According to GGA-PBEsol, the (311) surface plane of copper germanide (space group Pm3̄m) (slab thickness = 5.5 Å) has a surface energy γ of 1.42 J/m2.

According to vdW-DF-C09, the (100) surface plane of SrAg₅In (space group I4̄m2) (slab thickness = 10.8 Å) (remark: doubtful: it includes the strain energy of another functional's geometry) has a surface energy γ of 1.19 J/m2.

At the HSE06 hybrid DFT level, the (010) surface plane of ZrMnP (space group Pnma) (slab thickness = 7.2 Å) (remark: doubtful: it includes the strain energy of another functional's geometry) shows a surface energy γ of 1.81 J/m2.

According to BLYP, the (001) surface plane of Rb₂SrSnTe₄ (space group I4̄2m) (slab thickness = 19.9 Å) (remark: doubtful: it includes the strain energy of another functional's geometry) has a surface energy γ of 0.31 J/m2.

According to GGA-PBEsol, the (001) surface plane of Fe₃Co₂ (space group I4/mmm) (slab thickness = 14.1 Å) has a surface energy γ of 2.99 J/m2.

At the GGA-PBEsol level, the (10-10) surface of ScNi3Ga2 (space group P63/mmc) (3.5 Å film) shows a surface energy γ of 1.99 J/m2.

At the r2SCAN meta-GGA level, the (001) surface of NbVMo3 (space group Cmcm) (8.8 Å film) shows a surface energy γ of 2.79 J/m2.

At the PET-OMat-S (machine-learned potential) level, the (010) surface of ScNbCo2Sb2 (space group Pmn21) (8.4 Å film) shows a surface energy γ of 1.71 J/m2.

At the r2SCAN+rVV10 level, the (101) surface of Ba4Ga (space group I4/m) (11.6 Å film) (remark: doubtful: it includes the strain energy of another functional's geometry) shows a surface energy γ of 0.58 J/m2.

At the GGA-PBEsol level, the (112̄0) surface plane of Hf₂ZrC₂N (space group P3m1) (slab thickness = 6.5 Å) shows a surface energy γ of 3.52 J/m2.

At the r2SCAN meta-GGA level, the (100) surface plane of PtSiS (space group Pca2₁) (slab thickness = 5.8 Å) shows a surface energy γ of 0.56 J/m2.

According to WC, the (110) surface plane of KTlCl₂ (space group Fm3̄m) (slab thickness = 8.0 Å) (remark: doubtful: it includes the strain energy of another functional's geometry) has a surface energy γ of 0.25 J/m2.

According to GGA-PBEsol, the (100) surface plane of YZrAs (space group I4/mmm) (slab thickness = 6.1 Å) has a surface energy γ of 1.56 J/m2.

At the HSE12s level, the (110) surface plane of AuSb (space group Fm3̄m) (slab thickness = 10.0 Å) (remark: doubtful: it includes the strain energy of another functional's geometry) shows a surface energy γ of 0.63 J/m2.

At the GGA-PBEsol level, the (001) surface plane of Au₆Ag₅In (space group Immm) (slab thickness = 6.1 Å) shows a surface energy γ of 1.20 J/m2.

According to MACE-MPA-0 (machine-learned potential), the (110) surface plane of half-Heusler NiMnSb (slab thickness = 8.2 Å) has a surface energy γ of 1.09 J/m2.

According to GGA-PBEsol, the (101̄0) surface plane of LaScNi₂Sn₂ (space group P3̄m1) (slab thickness = 7.6 Å) has a surface energy γ of 1.69 J/m2.

According to HSE03+SOC, the (110) surface plane of TaPt₂ (space group I4/mmm) (slab thickness = 11.9 Å) (remark: doubtful: it includes the strain energy of another functional's geometry) has a surface energy γ of 1.97 J/m2.

According to MACE-MPA-0 (machine-learned potential), the (010) surface plane of FeZn₂ (space group Cmcm) (slab thickness = 13.9 Å) has a surface energy γ of 0.98 J/m2.

According to GGA-PBEsol, the (100) surface plane of Sr₂TiO₃F₂ (space group P4/nmm) (slab thickness = 7.5 Å) has a surface energy γ of 0.58 J/m2.

According to DFT-LDA, the (100) surface of V5GaAl2 (space group I4/mmm) (9.1 Å film) (remark: doubtful: it includes the strain energy of another functional's geometry) has a surface energy γ of 2.26 J/m2.

At the HSE06 hybrid DFT level, the (100) surface of BaAgSn (space group P4/nmm) (7.3 Å film) (remark: doubtful: it includes the strain energy of another functional's geometry) shows a surface energy γ of 0.61 J/m2.

At the HSE06 hybrid DFT level, the (11-20) surface of CaMgCu2P2 (space group P-3m1) (7.9 Å film) (remark: doubtful: it includes the strain energy of another functional's geometry) shows a surface energy γ of 0.86 J/m2.

At the r2SCAN meta-GGA level, the (112̄0) surface plane of MgLa₂SnO₆ (space group R3̄) (slab thickness = 5.7 Å) shows a surface energy γ of 1.15 J/m2.